Computed values

CH3CH(CH3)OH(ads) → CH3C(CH3)OH(ads) + H(ads) on Ru(0001) with 1.3 nm⁻² of preadsorbed 2,4-dimethylpentadienyl (1.59 nm² cell, dmpd: 2,4-dimethylpentadienyl) was studied in RPBE//rev-vdW-DF2 (remark: the clean surface's cell may differ in width), where its transition-state energy relative to that on the clean surface, both referenced to the gas phase equals 0.21 eV. Within rev-vdW-DF2, SiCl4(ads) → SiCl3(ads) + Cl(ads) on MoSi2(112) (tetragonal, Si termination, Br precoverage 6.5 nm⁻²) (supercell area of 1.24 nm²) (remark: this method missed its lab check on clean surfaces' barriers; the layer has a lower arrangement that the search missed; the surface itself rearranges; the layer rearranges into a higher form than its reference, and a lower one may exist; it binds differently on the clean surface) is found to have a transition-state energy relative to that on the clean surface, both referenced to the gas phase of 1.04 eV. Within optB88-vdW//rev-vdW-DF2, CH3CH2I* → CH3CHI* + H* on Rh(111) precovered with 9.9 F/nm² (supercell area of 1.01 nm²) (remark: the same calculation in rev-vdW-DF2 missed its lab check on clean surfaces' barriers; the clean surface's value is doubtful) is found to have a transition-state energy relative to that on the clean surface, both referenced to the gas phase of 0.05 eV. the reaction Co(EtCp)2* → Co(cyclo[C(CHCH3)CHCHCHCH])(EtCp)* + H* on Si-terminated CoSi2(111) precovered with 8.1 H per nm² (supercell area of 1.49 nm²) was studied in r²SCAN+rVV10//rev-vdW-DF2 (remark: the same calculation in rev-vdW-DF2 missed its lab check on clean surfaces' barriers; the layer has a lower arrangement that the search missed; it binds differently on the clean surface), where its transition-state energy relative to that on the clean surface, both referenced to the gas phase equals 0.48 eV. the reaction Ir(EtCp)(chd)* → Ir(EtCp)* + chd* on Ir(211) precovered with 7.7 CO per nm² (1.82 nm² cell, chd: 1,3-cyclohexadiene) was studied in RPBE//rev-vdW-DF2 (remark: the barrier may be far too high, as the path may not begin at the reactant's lowest pose; the saddle has no imaginary mode on a rigid slab; the clean surface's value is doubtful), where its transition-state energy relative to that on the clean surface, both referenced to the gas phase equals 5.00 eV. the reaction MoCl5* + Al* → MoCl4* + AlCl* on Mo(110) precovered with 14.3 Al per nm² (supercell area of 1.12 nm²) was studied in RPBE//rev-vdW-DF2 (remark: a lower path, on which other bonds change too, may exist; the clean surface's value is doubtful), where its transition-state energy relative to that on the clean surface, both referenced to the gas phase equals 2.20 eV. Within RPBE//rev-vdW-DF2, SiH3CH3* splitting into CH3* and SiH3* on the (111) facet of C54-TiSi2, Si-terminated, with 8.8 Br per nm² preadsorbed (supercell area of 1.36 nm²) (remark: the layer has a lower arrangement that the search missed; the surface itself rearranges; the search may have missed a lower arrangement of the layer; may include a further rebuilding of the surface; the layer is metastable; only an estimate, as no saddle converged; it binds differently on the clean surface) is found to have a transition-state energy relative to that on the clean surface, both referenced to the gas phase of 2.33 eV. the reaction AlH3(N(CH3)3)* → AlH2(N(CH3)3)* + H* on Al-terminated θ-CuAl2(001) precovered with 6.2 I per nm² (supercell area of 1.46 nm²) was studied in r²SCAN+rVV10//rev-vdW-DF2 (remark: the same calculation in rev-vdW-DF2 missed its lab check on clean surfaces' barriers; it binds differently on the clean surface), where its transition-state energy relative to that on the clean surface, both referenced to the gas phase equals 0.86 eV. the reaction Co(acac)3* → Co(CH3C(O)CHC(CH2)O)(acac)2* + H* on Co/Si-terminated CoSi(100) precovered with 1.3 acac per nm² (1.56 nm² cell, acac: acetylacetonate) was studied in optB88-vdW//rev-vdW-DF2 (remark: the same calculation in rev-vdW-DF2 missed its lab check on clean surfaces' barriers; it binds differently on the clean surface), where its transition-state energy relative to that on the clean surface, both referenced to the gas phase equals 1.14 eV.